Simulation summary

the conversion of MoO((CH3)3CN) adsorbed on Mo(110) into surface-bound Mo((CH3)3CN) and one oxygen adatom was studied in optB88-vdW//rev-vdW-DF2 (remark: this method puts whole depositions too far uphill; a ligand is bound by another atom than usual; a bond is so stretched that an adsorbate may be little more than its pieces), where its reaction energy (each species adsorbed separately) equals -0.14 eV.